Computed values

According to r2SCAN, tetragonal HfC$_2$N$_4$ (space group P4$_2$/mnm) has a density ρ of 3.60 g/cc, a decomposition energy (negative if stable) of 62 meV/atom and an E$_{coh}$ of 6.42 eV atom⁻¹. According to r2SCAN, Cu6PtO8 (space group C2/m) has a modulus of elasticity in shear of 29 GPa and a Young's modulus (Y) of 78 GPa. At the r2SCAN level, cubic Co$_8$CuLi$_7$C$_{32}$O$_{32}$ (space group P-43m) shows a heat of formation of -0.80 eV atom⁻¹. According to r2SCAN, the (011) orthorhombic Ba$_3$O$_2$Te surface (space group Immm) (remark: on (011), with the saddle 0.03 eV below the gas) has an E$_a$(H$_2$(g) dissociative adsorption, r2SCAN) of 0 eV. At the r²SCAN+rVV10 level, orthorhombic Ga$_4$La$_3$Ca (space group Pmmn) shows a density ρ of 5.63 g/cc, a decomposition energy (negative if stable) of 26 meV/atom, an E$_{coh}$ of 4.03 eV atom⁻¹ and a density of states at the Fermi level of 0.66 per eV per atom. According to r2SCAN, the (112) tetragonal Cu$_2$SrSi$_2$ surface (space group I4/mmm) has a surface energy per unit area of 1.04 J/m^2. At the r2SCAN level, cubic V$_2$InLi$_3$O$_8$ (space group P4$_3$32) shows a calculated bandgap energy of 3.37 eV. According to HSEsol, AgBiCu15Ga8Al7Te32 (space group P1) has a heat of formation of -0.41 eV atom⁻¹.